DFT results

hexagonal Mg6PtGa2 (No. 189) | GGA-PBEsol (remark: doubtful) | electronic density of states near the Fermi level (within about 0.2 eV) 0.340 states/eV per atom
Zr2Ti4MoN7 (C2/m), (100) surface, 9.6 Å film | MS0 | electronic density of states near the Fermi level (within about 0.2 eV) 0.463 states/eV per atom